compound  space group  method  mean interband ε2 from 800 to 2500 nm
TiNbNiAu  P4mm  DFT (r2SCAN)  30
TaNb2Ir  P4_2/mmc  DFT (r2SCAN)  58
ZrRhPtGa  I-4m2  DFT (r2SCAN)  29
C15b Laves phase MgCu4Sn  -  DFT (r2SCAN)  34
Sc8P4S3  C2/m  DFT (r2SCAN)  18
Y5Ni2Se2  Cmce  DFT (r2SCAN)  25
La3RhGa3Sn2  P-62m  DFT (r2SCAN)  25
Ag2Au5Zn5  C2/m  DFT (r2SCAN)  38
Sc2AsS  R-3m  DFT (r2SCAN)  1.3
Hf6ZnSn2  P-62m  DFT (r2SCAN)  24
ZrAgSn  P6_3mc  DFT (r2SCAN)  28
MnCu4Au5  P4/mmm  DFT (r2SCAN)  20
Sc6BiAs3P2  C2/m  DFT (r2SCAN)  10
NiPd4Cu5  P4/mmm  DFT (r2SCAN)  33
Sc4SbS2  Cmcm  DFT (r2SCAN)  33
MgIr2B2  Fddd  DFT (r2SCAN)  18
Hf5PtZn4  P4/mmm  DFT (r2SCAN)  34
Y3Ni2Si3  Cmcm  DFT (r2SCAN)  28
Ti2Ir2Au  P4/mbm  DFT (r2SCAN)  36
La5Y3Se8  R-3m  r2SCAN+rVV10  4.2
Ta2FeCo3  R-3m  DFT (r2SCAN)  56
Zr2GaC  R3m  DFT (r2SCAN)  25
TaVB  Pnma  DFT (r2SCAN)  41
PdSnAs  P2_1/c  DFT (r2SCAN)  31